Simulation summary

| formula | space group | case | theory | remark | result | experiment |
|---|---|---|---|---|---|---|
| C1 N2 Nb1 W2 | P3m1 | Ta incorporated on the Nb sublattice (Ta_Nb), 1 out of 4 | GGA-PBE | - | lattice parameter a 2.926 Å; length of lattice vector c 8.626 Å; doped-site bond distance d_avg, averaged over the 6 nearest neighbours 2.265 Å; relative variation of the volume per atom 0.018 % | - |
| ordered AlP0.5Sb0.5 | P3m1 | - | r²SCAN | - | lattice parameter a 4.102 Å; length of lattice vector c 6.787 Å; calculated density 3.471 g/cc; average nearest-neighbor distance 2.456 Å; smallest interatomic separation 2.383 Å | - |
| vacancy-ordered double perovskite Rb2TiCl6 | - | - | GGA-PBEsol | - | heat of formation -1.90 eV/atom | formation enthalpy -1767 kJ/mol, or -2.035 eV/atom |
| Lu2 S3 | R-3c | (0001) slab, 6.0-Å-thick slab | HSE06@PBE | - | calculated bandgap energy 2.80 eV | bulk Lu2 S3 (corundum, R-3c): band gap 3.18 eV |
| Si2GeC | P-4m2 | neutral C vacancy, 32-atom cell, from the pure elements | PET-OMat-S (machine-learned potential) | - | E_form 0.55 eV | - |
| Al5 Ni3 | C2/m | Ga incorporated on the Al sublattice (Ga_Al) (next to 7 Al and 5 Ni), 1 out of 20 | r²SCAN | - | N(E) within ~0.4 eV of EF 0.375 states/eV per atom | - |
| Lu1 N3 Sc2 | P-3m1 | - | AM05 | - | N(E) within ~0.4 eV of EF 0.049 states/eV per atom | - |
| ordered Ge2PBr0.5Cl0.5 | - | Te incorporated on the Cl sublattice (Te_Cl) in a sheet, 1 out of 4 | PW91 | doubtful | vacuum work function 5.36 eV | - |
| ordered GaTe0.5Se0.5 | Cm | - | PBE+D3(BJ) | - | lattice parameter a 10.55 Å; b 3.988 Å; length of lattice vector c 5.209 Å; calculated density 5.462 g/cc; average nearest-neighbor distance 2.540 Å; lattice angle β of the conventional cell 106.3 degrees | - |
| La2 Sb1 | I4/mmm | (100) slab, 9.3-Å-thick slab | GGA-PBE | - | specific surface energy 0.77 J m⁻² | - |
| MgPbO2 | P4mm | sheet, 2 layers | r²SCAN+rVV10 | doubtful | CBM depth below vacuum 2.05 eV | - |
| ordered SnS1.5Se0.5 | Pmc21 | - | HSE06@PBE | - | calculated bandgap energy 1.40 eV | - |
| ZrHf3O8 | Cmmm | - | HSE06@PBE | - | calculated minimum vertical band gap 5.651 eV | - |
| BaAg2S2 | P-3m1 | (10-11) surface, 13.5 Å film | HSE06@PBE | - | calculated minimum vertical band gap 1.946 eV | - |
| ordered W0.5Mo0.5S2 | C2/m | - | GGA-PBE | doubtful: it includes the strain energy of another functional's geometry | heat of formation -0.88 eV/atom | - |
| wurtzite ZnS | P63mc | (11-20) slab, 3.8-Å-thick slab | GGA-PBE | - | IP 6.31 eV | ZnS (phase not stated): ionisation energy 7.5 eV |